Q: What does PET-OMat-S (machine-learned potential) give for Zn4TeSSe2 (Pm)?
A: The Debye temperature from elastic constants is 260.2 K.

Task: estimate the DFT (PBEsol) result for MgZn2SnSe4 (I-42m) (remark: doubtful: the cell is unstable against strain in DFT).
Answer: c11 57.66 GPa, c12 45.20 GPa, c13 44.71 GPa, c33 68.02 GPa and c44 -29.39 GPa